DFT results

At the DFT (PBEsol) level, a Mo_Ni^0 center in tetragonal MoFeRhNi intermetallic (#119) (36-atom supercell) shows an average DOS within approximately ±0.4 eV of the Fermi level of 0.913 states/eV per atom, a spin polarisation in the vicinity of the Fermi level of -12.03 %, a total magnetic moment per cell of 18.15 μ_B and a largest local spin magnetic moment μ_spin of 2.126 μ_B.
At the revTPSS level, hexagonal scandium monotelluride (ScTe) (#194) shows an average DOS within approximately ±0.4 eV of the Fermi level of 0.619 states/eV per atom.
According to SG4, Se substituting for Te in kotulskite (PdTe) (P63/mmc) (1 in 16) has an average DOS within approximately ±0.4 eV of the Fermi level of 0.491 states/eV per atom.
At the r2SCAN+rVV10 level, a vanadium-for-In substitution in cubic Ni3In intermetallic (#221) (1 in every 8 substituted) shows an average DOS within approximately ±0.4 eV of the Fermi level of 0.708 states/eV per atom, a spin polarisation in the vicinity of the Fermi level of -45.09 %, a total magnetic moment per cell of 5.416 μ_B and a largest local spin magnetic moment μ_spin of 0.509 μ_B.